| Crystal | Symmetry | Case | Method | Remark | Result |
|---|---|---|---|---|---|
| reaction Al(CH3CH(CH2)CH3)2I* → Al(CH3CH(CH2)CH3)I* + CH3CH(CH2)CH3* on Al/Cu-terminated η2-CuAl(001) (axes b < c < a) | - | - | rev-vdW-DF2 | this method puts whole depositions too far uphill | reaction energy with each species adsorbed separately -0.20 eV |
| B-ditantalum pentoxide | - | Co interstitial | HSE06 | a lower state may be missing; this method missed its lab check on levels | emission linewidth at room temperature for hole capture by the +1 charge state 0.68 eV |
| β-gallium sesquioxide | C2/m, #12 | Re-for-Ga substitution, charge +2, spin 1, on the Ga site with 6 O at a mean 2.00 Å, about C1 symmetry, nucleus: Ga with 4 O at 1.81 to 1.92 Å, 3.41 Å from the atom with the most spin | HSE06 | the isotropic part lacks core polarization | Fermi contact term for ⁶⁹Ga 31.4 MHz; dipolar hyperfine coupling T(⁶⁹Ga) (A∥ = A_iso + 2T) 2.12 MHz |
| F/Rh(100) penetration TS | - | 1.7 F per nm², connecting the most stable surface site and the most stable site between 2.15 and 4.3 Å deep | rev-vdW-DF2 | the saddle leads to a state with a displaced host atom | ν⊥(F) (lower of two modes perpendicular to the path, fixed host) 385 cm⁻¹; frozen-host vibration frequency of the fluorine atom for the harder of its two modes transverse to the path 392 cm⁻¹ |
| bare Ag(111) | - | ordered monolayer of the carboxylic acid C8H8O2 (R-COOH → RCOO* + ½ H2, R = benzyl), 4.63 molecules per nm², 2 per cell | rev-vdW-DF2 | this kind of calculation missed its lab check | ML thickness (top atom of uncoated substrate to top atom of film, leaving out H) 7.6 Å |
| amorphous SiO2 surface bearing 4.1 OH per square nanometer | - | etch step (*O)SiF3 + HF(g) + iPrOH(g) → *OH + CH3(CH(CH3)(OH))(g) + SiF4(g) (HF breaking the last Si-O back bond, with iPrOH as the proton's relay; once the site has reacted with 2 HF), initial d(Si-F) = 1.56, 1.57, 1.57 Å and d(Si-O) = 1.60 Å at the reacting Si, 1.60 Å bond broken, cell area 1.45 nm² | HSE06-D3(BJ)//r2SCAN+rVV10 with a CCSD(T) cluster correction | r2SCAN+rVV10 missed its lab check on barriers; one patch of a glass that a learned potential made; one site of one small amorphous model; the products lie above the transition state; the saddle covers only part of the step; the surface is metastable, as it has a lower form | E(TS) − E(adsorbed reactants) 0.43 eV; transition-state energy minus the sum of the isolated reactant energies -0.79 eV; maximum energy increase from any state to any later state along the reaction path, counting desorption 1.06 eV |
| a-InGaZnO (In:Ga:Zn = 2:3:1) | - | O atom (neighbours Ga at 1.81 Å (which has 3 O), Ga at 2.08 Å (5 O), In at 2.12 Å (5 O); 2.86 Å from the defect) at an O vacancy with one H 2.3 Å away (charge 0; as H on metal; the missing O was bonded to 2 In and 1 Ga; the metals nearest to the vacant site are Ga at 1.6 Å, In at 1.9 Å, In at 3.3 Å, In at 3.4 Å and Ga at 3.6 Å) | HSE06 on r2SCAN geometries | a learned potential made the glass; this form is never the stable one in HSE06 | s-orbital spin population in the atom's PAW sphere 0.006 electrons; p contribution to the atom's net spin in its projector augmented-wave (PAW) sphere 0.083 electrons |
| dissociation of adsorbed CH3OH into adsorbed CH3 and adsorbed OH on Ir(111) bearing 1.9 acetylacetonate ligands per nm² | - | 1.61 nm² cell, acac: acetylacetonate | optB88-vdW//rev-vdW-DF2 | the same calculation in rev-vdW-DF2 missed its lab check on clean surfaces' barriers; the barrier may be too high, as the path starts above the reactants' lowest state; only an estimate, as no saddle converged; the clean surface's cell may differ in width | coverage-induced shift of the transition-state energy from its clean-surface value, both relative to the gas phase -0.24 eV |